Simulation summary

(11-20)-oriented rhombohedral In3Se surface (space group R-3m, #166), 7.8 Å film / vdW-DF3-opt1 (remark: doubtful) / electronic DOS in a window of about ±0.2 eV centered on the Fermi energy: 0.363 states/eV per atom
pseudobrookite-type Ti2MgO5, C_{O} (next to 2 Mg and 2 Ti), 1 in 30 / PBEsol (remark: doubtful) / calculated largest energy gap near the Fermi level: 0.626 eV [experiment: undoped Ti2MgO5 (pseudobrookite, Cmcm): band gap 3.4 eV]
tetragonal TaNa2CsSe4 (space group I-42m, #121) / B1WC / calculated Eg: 3.00 eV
tetragonal Zn7PtSr2 (space group P-4m2, #115), neutral Vac_{Zn} (site 5 of 5), 30-atom cell, from the pure elements / HSE06 (remark: doubtful: it includes the strain energy of another functional's geometry) / formation energy: 0.26 eV